Simulation summary

optPBE-vdW gives BaPtSn3 [I4mm, no. 107] an energy of formation of -0.69 eV per atom.